First-principles data

With r2SCAN+rVV10+SOC, we obtain for Pt$_{5}$Ag$_{3}$ in Amm2, No. 38 (remark: doubtful) a density of states within about 0.2 eV of the Fermi energy of 0.715 states/eV per atom.